Computed values

r²SCAN with HSE06 band edges run on BaPdTeO6 in P312, O vacancy finished: E(−2/−1) - E_VBM = 3.24 eV, E_CBM - E(−2/−1) = 0.08 eV
r²SCAN+rVV10 with HSE06 band edges run on Ba2SeS in R-3m, S antisite on the Se site (SSe) (remark: Its formation energy is below zero at every Fermi level, so either the crystal takes up this defect in bulk, or a competing phase that would limit it isn't listed) finished: E(0/+1) - E_VBM = 0.01 eV, E_CBM - E(0/+1) = 2.89 eV
HSE06 run on ZnAlPSe in R3m, P-site vacancy (VP) (remark: further charges may be stable) finished: E(−2/−1) - E_VBM = 2.25 eV, E_CBM - E(−2/−1) = 0.66 eV, E(−3/−2) - E_VBM = 2.74 eV, E_CBM - E(−3/−2) = 0.17 eV
HSE06 run on α-quartz germanium dioxide in P3121, F–Hf defect pair (FO–HfGe) (remark: F_O–Hf_Ge(-1) has rearranged away from the named sites) finished: E(−1/+1) - E_VBM = 4.26 eV, E_CBM - E(−1/+1) = 1.20 eV
r²SCAN with HSE06 band edges run on berlinite (aluminum phosphate) in P3121, Li at an interstitial site (Li_i) (remark: further charges may be stable) finished: E(0/+1) - E_VBM = 5.95 eV, E_CBM - E(0/+1) = 1.76 eV
r²SCAN with HSE06 band edges run on MgSiAsP in I212121, H at an interstitial site (H_i) finished: E(−1/+1) - E_VBM = 1.33 eV, E_CBM - E(−1/+1) = 0.56 eV
r²SCAN with HSE06 band edges run on silver metaborate in Cc, Si-for-B substitution (SiB) finished: E(0/+1) - E_VBM = 0.74 eV, E_CBM - E(0/+1) = 2.04 eV, E(−1/0) - E_VBM = 1.19 eV, E_CBM - E(−1/0) = 1.58 eV
r²SCAN+rVV10 with HSE06 band edges run on MgHgSe2 in P-4m2, Li-for-Mg substitution (LiMg) finished: E(−1/+1) - E_VBM = 0.25 eV, E_CBM - E(−1/+1) = 1.26 eV